orthorhombic Ta3Mo5 in Imm2 was studied in r2SCAN, where its atomic volume equals 16 A^3/atom.
Within PBEsol, AgCuZnSiS4 in I-4 is found to have an atomic volume of 19 A^3/atom.
orthorhombic PbZn2O3 in Immm (at 5 GPa) was studied in HSE06, where its electron band mass equals 0.82 m_e.
CV2 in P-3m1 was studied in r2SCAN, where its D(E) averaged from about 0.2 eV below to about 0.2 eV above E_F equals 0.421 states/eV per atom and its average Fermi velocity equals 2.395 10⁵ m/s.